Calculated properties

amorphous InGaZnO4, O atom (bonded to 3 In and 1 Zn; to 2 In, 1 Ga and 1 Zn without the defect; 2.05 Å from the defect) at an O vacancy (charge +2; the missing O was bonded to 3 In; nearest metals In at 2.1 Å, In at 2.2 Å, In at 2.2 Å, Zn at 3.0 Å and In at 3.2 Å) by HSE06 on r2SCAN geometries (remark: such values missed their lab check; a learned potential made the glass) -> ¹⁷O C_Q 2.66 MHz
methylated a-SiO2 representing SiOCH, with surface densities of 2.8 nm⁻² for Si-CH3 and 1.4 nm⁻² for OH, reaction O-H* + SiH2I2 → O-SiH2I* + HI, 1.45 nm² periodic slab, gas held at 10 Pa by transition-state theory on ωB97M-V//r2SCAN+rVV10 (remark: r2SCAN+rVV10 missed its lab check on sticking probabilities; one patch of a glass that a learned potential made; the slab may have a lower form) -> log10 of the net rate per site in s⁻¹ at 150 °C, ignoring competing reactions -6.0, log10 of the net rate per site in s⁻¹ at 250 °C, ignoring competing reactions -5.2, log10 of the net rate per site in s⁻¹ at 350 °C, ignoring competing reactions -4.7, log10 of the net rate per site in s⁻¹ at 450 °C, ignoring competing reactions -4.2